Computed values

compound	symmetry	system	theory	remark	result	lab value
InGaSeTe	-	two-dimensional structure, two layers, turned 180°, Te over In	HSEsol	doubtful	CBM depth below vacuum 4.43 eV	-
monoclinic PtPdSe4	P2/m	-	rVV10	doubtful: it includes the strain energy of another functional's geometry	formation energy per atom -0.26 eV atom⁻¹	-
WSeTe	-	two-dimensional structure, two layers, turned 180°, Se over Te	rVV10	doubtful	ionization energy 4.16 eV	-
ZrSeTe	-	two-dimensional structure, two layers, turned 180°, Te over a hollow	PBE+D3(BJ)	-	lattice constant a 3.749 angstrom; mean distance to the closest neighbouring atom 2.761 angstrom; vertical height h between the lowest and highest atoms 10.03 angstrom; centre-to-centre interlayer spacing 6.482 angstrom	-
HfSTe	-	sheet	r²SCAN	-	CBM depth below vacuum 5.19 eV	-
hP12-WB2	P63/mmc	-	r²SCAN	doubtful: it includes the strain energy of another functional's geometry	formation energy per atom -0.33 eV atom⁻¹	-
bismuth telluride (Bi2Te3)	-	two-dimensional structure	LDA	-	ionization energy 5.50 eV	-
AuInSe2	-	two-dimensional structure	HSE06	doubtful	work function Φ 4.21 eV	-
trigonal ordered Al0.5Ga0.5N	P3m1	4 + 4 superlattice	PBE	-	V/N 11.2 Å3/atom	-
Hf3ZrC2N2	Pm	-	PBE	-	density of states N(E) averaged over approximately E_F ± 0.4 eV 0.234 states/eV per atom	-
wurtzite AlAs	P63mc	-	PBE	-	D_calc 3.587 g cm⁻³; mean distance to the closest neighbouring atom 2.481 angstrom; lattice constant a 4.047 angstrom; c-axis length 6.651 angstrom; average distance from As to its 4 nearest neighbors 2.484 angstrom	AlAs (zincblende, F-43m): density = 3.74 g/cm³ (300 K)
orthorhombic scandium tantalate (ScTaO4)	Cmmm	-	MACE-MPA-0 (machine-learned potential)	-	elastic Debye temperature θ_D 533.2 K	-